Computed values

Compound & Space group & Case & Functional & Remark & Result \\
\hline
Ti$_{3}$Ru & Fm$\bar{3}$m & - & HSE12s & - & calculated bandgap 0.00 eV \\
NiRhF6 & R-3 & -2.4% biaxial strain in the (0001) plane & r²SCAN & without LO-TO splitting & highest-frequency Γ mode without LO–TO splitting 573 cm^-1 \\